Calculated properties

alpha-quartz GeO2 [P3121], complex of phosphorus on the germanium site and aluminum on the germanium site, charge +1, spin 1/2, about C1 symmetry, nucleus: Ge with 4 O at 1.73 to 1.75 Å, 3.99 Å from the atom with the most spin
functional: DD-PBE0 on HSE06 geometries
remark: HSE06, which gave the structure, may spread the hole too far; the isotropic part lacks core polarization
⁷³Ge isotropic HF parameter a: 2.08 MHz
⁷³Ge anisotropic hf coupling A_aniso (A∥ = A_iso + 2A_aniso): -0.10 MHz

diamond-cubic Ge [Fd-3m], N on Ge's site next to a vacancy of Ge, at the measured lattice, charge -2, spin 1/2, about Cs symmetry, nucleus: Ge with 4 Ge at 2.45 to 2.47 Å, 4.32 Å from the atom with the most spin, mean of 2 alike
functional: PBEsol on HSE06 geometries
remark: probably depends on the cell's size; sensitive to the k-mesh; the isotropic part lacks core polarization
⁷³Ge isotropic HF parameter a: -4.11 MHz
⁷³Ge anisotropic hf coupling A_aniso (A∥ = A_iso + 2A_aniso): -0.90 MHz

zinc-blende Si0.5Ge0.5 [F-43m], complex of gallium on the silicon site and gallium on the silicon site, an ordered alloy, charge -1, spin 1/2, about C2v symmetry, nucleus: Ge with 2 Si at 2.37 Å and 2 Ga at 2.44 Å, with the most spin
functional: DD-PBE0 on HSE06 geometries
remark: the cell is far too small for this state; the isotropic part lacks core polarization
⁷³Ge isotropic HF parameter a: 2.08 MHz
⁷³Ge anisotropic hf coupling A_aniso (A∥ = A_iso + 2A_aniso): -5.58 MHz